DFT results

Crystal  Space group  System  Theory  Result
Na2Mg2GeSe  Pmm2  -  PW91  volume 28.4 Å³/atom
Ge3C5  Cm  pressurized to 3 GPa  rev-vdW-DF2  longest distance from C to its first shell of neighbours 1.759 Å; change in volume -5.083 %